{"compound": "H4PF", "space_group": "P63mc", "method": "PBEsol", "average electron effective mass [m0]": 0.62}
{"compound": "SnSSe", "system": "sheet", "method": "r2SCAN", "remark": "doubtful", "E_vac − E_VBM [eV]": 6.27}
{"compound": "Sn3MoS8", "space_group": "R-3m, #166", "system": "ε_biax = +1.2% in the (0001) plane", "method": "PET-MAD-S 1.6 (machine-learned potential)", "energy relative to the unstrained structure [meV per atom]": 1.668, "average in-plane normal stress (+ tensile, − compressive) [GPa]": 0.926}
{"compound": "Ti8CN3", "space_group": "C222, #21", "system": "ε_biax = +2.4% in the (001) plane", "method": "MS2", "average DOS within approximately ±0.4 eV of the Fermi level [states/eV per atom]": 0.503}
{"compound": "MgCa3F8", "space_group": "Cmmm, #65", "system": "ε_biax = -2% in the (010) plane", "method": "PBEsol", "atomic volume [Å³/atom]": 12.2}
{"compound": "CuSnO2", "space_group": "Pm, #6", "system": "at p = 1.5 GPa", "method": "rev-vdW-DF2", "atomic volume [Å³/atom]": 13.6}
{"compound": "InSc2Y3N6", "space_group": "P2/m, #10", "system": "+1.5% [100] uniaxial strain", "method": "PET-OMat-S+D3(BJ) (machine-learned potential)", "atomic volume [Å³/atom]": 13.2}
{"compound": "CaZnO2", "space_group": "P3m1", "system": "+2% biaxial strain in the (0001) plane, other dimensions held", "method": "rigid-ion Morse (force field)", "energy relative to the unstrained structure [meV per atom]": 8.380, "average in-plane normal stress (+ tensile, − compressive) [GPa]": 5.673}
{"compound": "ZrTaCu2", "space_group": "P4mm", "system": "+3% biaxial strain in the (001) plane, other dimensions held", "method": "PBEsol", "average distance from each atom to its closest neighbor [Å]": 2.737, "min. Cu–1NN distance [Å]": 2.673, "longest Cu–neighbour distance in the first coordination sphere [Å]": 3.505}
{"compound": "Ca4ZnO5", "space_group": "I4/m", "method": "HSE06@PBE", "calculated band gap [eV]": 4.55}
{"compound": "zinc-blende SiGe", "space_group": "F-43m", "system": "+5.4% shear strain between [110] and [001]", "method": "r2SCAN", "energy relative to the unstrained structure [meV per atom]": 14.93, "shear stress component [GPa]": 4.153}
{"compound": "PdCoMn2", "space_group": "P4/mmm, #123", "method": "SevenNet-l3i5 (machine-learned potential)", "formation energy from the elements [eV per atom]": -0.16}
{"compound": "Os4GeSi3", "space_group": "R3, #146", "method": "PBE", "average electron effective mass [m0]": 1.69}
{"compound": "CuLi3O3", "space_group": "P42/mnm, #136", "method": "HSE06", "calculated band gap [eV]": 2.75, "experiment": "CuLi3O3 (phase not stated): band gap 0.88 eV (298 K, n-type)"}
{"compound": "BaPbTi2O6", "space_group": "P4/mmm", "method": "HSEsol", "calculated minimum direct energy gap [eV]": 3.110}
{"compound": "HfZrO4", "space_group": "P-4m2", "system": "-1% biaxial strain in the (001) plane", "method": "PBEsol", "atomic volume [Å³/atom]": 10.8}